Calculated properties

Crystal & Space group & Method & Mean atomic volume [Å³ per atom] \\
\hline
rhombohedral FePbF6 & R-3 & GGA-PBEsol & 19 \\